reaction Mo(N(CH3)2)4* → Mo(N(CH3)2)3* + N(CH3)2* on Mo(111) by harmonic transition-state theory on rev-vdW-DF2 (remark: this method missed its lab check on barriers) -> log10(k_1/s⁻¹), forward step, T = 200 °C 12.4, log10(k_1/s⁻¹), forward step, T = 300 °C 12.4, log10(k_1/s⁻¹), forward step, T = 400 °C 12.5, log10 of the reverse rate constant in s⁻¹ at 300 °C, per site at unit coverages -15.5, base-10 logarithm of the reactive sticking coefficient at 300 °C 0.0
reaction Me-amd* + O* → CH3NC(CH3)NCH2* + OH* on Ru(0001), Me-amd: N,N'-dimethylacetamidinate by harmonic transition-state theory on rev-vdW-DF2 (remark: this method missed its lab check on barriers) -> base-10 logarithm of the per-site forward rate constant in s⁻¹ at 200 °C and unit coverages 0.2, base-10 logarithm of the per-site forward rate constant in s⁻¹ at 300 °C and unit coverages 2.5, base-10 logarithm of the per-site forward rate constant in s⁻¹ at 400 °C and unit coverages 4.1, log10 of the reverse rate constant in s⁻¹ at 300 °C, per site at unit coverages 4.5
the reaction RhCp(CO)2* + H* → Rh(CO)2* + CpH* on Rh(111) precovered with 12.7 H per nm², 1.57 nm² cell by harmonic transition-state theory on RPBE//rev-vdW-DF2 (remark: the barrier may be too high, as the path starts above the reactants' lowest state; no saddle was found on the path; may be too fast, as any rise to the separated fragments isn't counted) -> base-10 logarithm of the per-site forward rate constant in s⁻¹ at 200 °C and unit coverages -6.2, base-10 logarithm of the per-site forward rate constant in s⁻¹ at 300 °C and unit coverages -2.4, base-10 logarithm of the per-site forward rate constant in s⁻¹ at 400 °C and unit coverages 0.3
the reaction SiBr3* → SiBr2* + Br* on Si-terminated TaSi2(10-12) by harmonic transition-state theory on r2SCAN+rVV10//rev-vdW-DF2 (remark: the same calculation in rev-vdW-DF2 missed its lab check on barriers) -> log10(k_1/s⁻¹), forward step, T = 200 °C 10.8, log10(k_1/s⁻¹), forward step, T = 300 °C 11.1, log10(k_1/s⁻¹), forward step, T = 400 °C 11.3, log10 of the reverse rate constant in s⁻¹ at 300 °C, per site at unit coverages 7.7
reaction TiBr4* + Si* → TiBr3* + SiBr* on Si-terminated C54-TiSi2(111) precovered with 8.8 Si per nm², 1.36 nm² surface supercell by harmonic transition-state theory on optB88-vdW//rev-vdW-DF2 (remark: the same calculation in rev-vdW-DF2 missed its lab check on clean surfaces' barriers; may be too fast, as any rise to the separated fragments isn't counted) -> base-10 logarithm of the per-site forward rate constant in s⁻¹ at 200 °C and unit coverages 5.0, base-10 logarithm of the per-site forward rate constant in s⁻¹ at 300 °C and unit coverages 6.3, base-10 logarithm of the per-site forward rate constant in s⁻¹ at 400 °C and unit coverages 7.2
CH3C(O)2CHC(CH3)O(ad) → acac(ad) + O(ad) on iridium (211), acac: acetylacetonate by harmonic transition-state theory on RPBE//rev-vdW-DF2 -> log10(k_1/s⁻¹), forward step, T = 200 °C 10.1, log10(k_1/s⁻¹), forward step, T = 300 °C 10.7, log10(k_1/s⁻¹), forward step, T = 400 °C 11.2, log10 of the reverse rate constant in s⁻¹ at 300 °C, per site at unit coverages -3.0
cyclo[CCHCHCHCH](ads) → CHCHCHCHC(ads) on Ni(111) by harmonic transition-state theory on r2SCAN+rVV10//rev-vdW-DF2 (remark: the same calculation in rev-vdW-DF2 missed its lab check on barriers) -> log10(k_1/s⁻¹), forward step, T = 200 °C 6.7, log10(k_1/s⁻¹), forward step, T = 300 °C 7.7, log10(k_1/s⁻¹), forward step, T = 400 °C 8.5, log10 of the reverse rate coefficient in s⁻¹ at 300 °C 4.4